First-principles data

HSE06 gives lead incorporated on the tin sublattice (site 1 of 2) in MgZnSn2As4 in I-4, no. 82 (1 out of 10) an energy of substitution of 0.67 eV.
MS-PBEl predicts that chromium incorporated on the vanadium sublattice in TaNb2VN4 in P-6m2, no. 187 (1 out of 4) (remark: doubtful: it includes the strain energy of another functional's geometry) has an energy of substitution of 1.94 eV.
PBEsol gives germanium incorporated on the aluminum sublattice in NiCu2Al in P4/mmm, no. 123 (1 out of 8) an energy of substitution of 0.75 eV.
PBEsol predicts that tin incorporated on the silicon sublattice in CdZn3Si2O8 in Imm2, no. 44 (1 out of 4) has an energy of substitution of 3.10 eV.
HSE06 gives scandium incorporated on the yttrium sublattice in CaY2Pd in P4/mmm, no. 123 (1 out of 16) an energy of substitution of 0.20 eV.
PET-OMat-S (machine-learned potential) gives hafnium incorporated on the tungsten sublattice in VWCr2 in P4/mmm, no. 123 (1 out of 8) an energy of substitution of 0.89 eV.
PBEsol gives platinum incorporated on the palladium sublattice in Fe2RhPd in P4/mmm, no. 123 (1 out of 8) an energy of substitution of -0.42 eV.
HSE06 gives scandium incorporated on the molybdenum sublattice in β-molybdenum diboride in R-3m, no. 166 (1 out of 8) (remark: doubtful: it includes the strain energy of another functional's geometry) an energy of substitution of -0.65 eV.
vdW-DF-cx gives antimony incorporated on the tungsten sublattice in Ta2WMoS8 in P-6m2, no. 187 (1 out of 4) (remark: doubtful: it includes the strain energy of another functional's geometry) an energy of substitution of 5.14 eV.
LDA predicts that cadmium incorporated on the tin sublattice in Sr2Pt4Ga3Sn in P-4m2, no. 115 (1 out of 4) (remark: doubtful: it includes the strain energy of another functional's geometry) has an energy of substitution of 0.52 eV.
LDA predicts that bismuth incorporated on the selenium sublattice in Nb2Pt3S8Se2 in P-3m1, no. 164 (1 out of 6) (remark: doubtful: it includes the strain energy of another functional's geometry) has an energy of substitution of 0.68 eV.
LDA gives Pd substituting for Cd in Cu2CdSiS4 in Pmn21 (1 in 4) (remark: doubtful: it includes the strain energy of another functional's geometry) an energy of substitution of 1.49 eV.
r2SCAN predicts that indium incorporated on the germanium sublattice (site 2 of 2) in Ge2Si3C3 in Pm, no. 6 (1 out of 8) has an energy of substitution of -0.27 eV.
HSE06 gives zinc incorporated on the indium sublattice in Ba4In2O in I4_1/amd, no. 141 (1 out of 8) an energy of substitution of 1.14 eV.
PBEsol gives vanadium incorporated on the indium sublattice in chalcopyrite AIS (1 out of 10) an energy of substitution of 0.05 eV.
HSE06 predicts that cadmium incorporated on the zinc sublattice in MgHg2Zn2Se5 in I-4m2, no. 119 (1 out of 10) (remark: doubtful: it includes the strain energy of another functional's geometry) has an energy of substitution of 0.17 eV.